When the tetragonal Cu2CdO4 (211) surface (I41/a) is calculated with r²SCAN, the adsorption energy of H from the exchange-correlation functional chosen for this run is -2.97 eV. When the (110) surface of AuSbTe (C2/c) (slab: large) is calculated with r²SCAN+rVV10, the adsorption energy of H from the exchange-correlation functional chosen for this run is 0.45 eV, the adsorption energy of Cl from the exchange-correlation functional chosen for this run is -0.16 eV and the E_ads(H) − E_ads(Cl) with the functional used in this run is 0.60 eV. When the tetragonal AgCu2AsTe4 (102) surface (I-42m) is calculated with r²SCAN+rVV10, the adsorption energy of H from the exchange-correlation functional chosen for this run is -0.12 eV.